{"compound": "wurtzite GaN", "space_group": "P63mc", "system": "In on Ga's site next to a vacancy of N, charge 0, spin 1/2, about Cs symmetry, nucleus: Ga with 3 N at 1.95 Å, with the most spin", "method": "DFT-HSE06", "remark": "the isotropic part lacks core polarization", "principal ⁶⁹Ga hyperfine value (smallest in size) [MHz]": 1187, "principal ⁶⁹Ga hyperfine value (middle in size) [MHz]": 1190, "principal ⁶⁹Ga hyperfine value (largest in size) [MHz]": 1360}